First-principles data

The Al_Sn defect in L12 Pt3Sn [Pm-3m] (substituted fraction x = 1/8) was studied in PET-OMat-S (machine-learned potential), where its substitution energy equals -1.29 eV. Within AM05, the Bi_Mg defect in tetragonal Mg2AgInS4 [I-42m] (substituted fraction x = 1/10) (remark: doubtful: it includes the strain energy of another functional's geometry) is found to have a substitution energy of 3.94 eV. Within r²SCAN+D4, the Cl_S defect (next to 4 Cd) in monoclinic MgCd4S2Se3 [Cm] (substituted fraction x = 1/6) (remark: doubtful) is found to have a substitution energy of 0.75 eV. tetragonal CoPt2(110) surface [I4/mmm] (3.8 Å thick) was studied in GAM, where its net moment equals 1.04 μB/atom. The Al_Pd defect in monoclinic PdNb2S4Se2 [C2/m] (substituted fraction x = 1/5) was studied in r²SCAN+D3(BJ), where its substitution energy equals -0.59 eV. Within DFT-LDA, the V_Zn⁰ defect (8-fold site) in monoclinic Ca2AgZn5 [P21/m] (32-atom simulation cell, with respect to the elemental phases) (remark: doubtful: it includes the strain energy of another functional's geometry) is found to have a defect formation energy of 1.21 eV. Ti2GaC MAX phase [P63/mmc] was studied in r²SCAN+SOC, where its density of states within about 0.2 eV of the Fermi level equals 0.331 states/eV per atom. Within r2SCAN meta-GGA, the (010) surface of Hf2NbVN4 [Cm] (6.2 Å film) is found to have a surface energy of 2.68 J/m2. Within HSE06 hybrid DFT, orthorhombic Ba3Al2GeSi [Imm2] is found to have a calculated band gap of 0.00 eV. Within r2SCAN meta-GGA, orthorhombic Rb2Ni3S4(110) surface [Fmmm] (7.5 Å thick) is found to have a mean distance to the nearest neighbour of 2.412 Å, a distance between the film's outermost nuclei of 6.414 Å and a shortest distance between two atoms of 2.076 Å. Within r2SCAN meta-GGA, a slab model of the (001) surface of RbTiSe2 (approximately 8 Å thick, indexed in the ordered unit cell, with S on the outermost Se sites) is found to have a net moment of 0.25 μB/atom. Within GGA-PBEsol, a (100) film of BaPdInSn2 (about 10 Å thick (on the ordered crystal's own axes), with Al for the outermost In) is found to have a density of states within about 0.2 eV of the Fermi level of 0.598 states/eV per atom.